When MgSbO2F (P21/m) (-2% uniaxial strain along [001]) is calculated with r2SCAN+rVV10, the lattice constant a is 4.727 Å, the lattice constant b is 3.921 Å, the lattice constant c is 7.045 Å, the density is 5.015 g/cm³, the mean distance to the nearest neighbour is 1.957 Å and the shortest distance from Mg to its first shell of neighbours is 1.881 Å.

When Ti4TaCo3 (P4/mmm) is calculated with PBEsol (remark: without LO-TO splitting), the highest zone-center phonon is 323 cm-1.

When tetragonal Ag2 Be1 Sn1 Te4 (I$\bar{4}$2m, tetragonal) is calculated with PBEsol, the volume is 29.4 Å³/atom.

When Ca2Ti2SnSiO10 (C2) (+0.75% biaxial strain in the (010) plane) is calculated with r²SCAN, the energy relative to the unstrained cell is 0.854 meV/atom and the mean in-plane stress, positive in tension is 1.461 GPa.

When cubic Mo4 Sc1 Ti1 (F$\bar{4}$3m, cubic) is calculated with HSE06, the bulk modulus is 194 GPa.

We ran PBEsol on CuTaO3 (C2/m) and found that its static dielectric constant is 13.4.

We ran LDA on orthorhombic Ga9 Mo2 Ti1 (Fmmm, orthorhombic) and found that its calculated band gap is 0.00 eV.

We ran HSEsol on rhombohedral Ba3 Ni1 O4 (R$\bar{3}$c, rhombohedral) (+1.2% strain applied along the [11$\bar{2}$0] axis) and found that its calculated band gap is 3.37 eV.

When tetragonal Mo1 O6 Y2 (I$\bar{4}$2m, tetragonal) is calculated with vdW-DF-cx (remark: doubtful: it includes the strain energy of another functional's geometry), the formation energy is -3.21 eV/atom.

We ran PBEsol on cubic Ag1 Nb6 Ta1 (Pm$\bar{3}$, cubic) and found that its bulk modulus is 185 GPa.

We ran r²SCAN on orthorhombic Ca1 Li1 N1 (Pnma, orthorhombic) and found that its volume is 14.2 Å³/atom.

When tetragonal Cu2 La1 Lu1 O2 Se2 (P4mm, tetragonal) ((100) in-plane biaxial strain of -2%) is calculated with r²SCAN, the volume is 16.5 Å³/atom.

We ran MACE-MPA-0+D3(BJ) (machine-learned potential) on orthorhombic Ba2 O3 Zn1 (Pnma, orthorhombic) and found that its shear modulus (Hill average) is 38.33 GPa, its Young's modulus (Hill average) is 97.58 GPa, its Poisson's ratio (Hill average) is 0.273, its longitudinal speed of sound in a polycrystal is 4.460 km/s, its transverse speed of sound in a polycrystal is 2.493 km/s and its elastic Debye temperature is 318.8 K.

When LaH2I (P-3m1) is calculated with rVV10, the lowest optical phonon at the zone centre (negative if imaginary) is 38.96 cm⁻¹.

We ran HSE06 on tetragonal Cu3 Rh2 (I4/mmm, tetragonal) (at a pressure of 16 GPa) (remark: without LO-TO splitting) and found that its highest zone-center phonon is 278 cm-1.

We ran PBEsol on monoclinic strontium pyrovanadate (Sr$_2$V$_2$O$_7$) (C2/m, monoclinic) and found that its transverse speed of sound in a polycrystal is 2.555 km/s and its elastic Debye temperature is 337.2 K.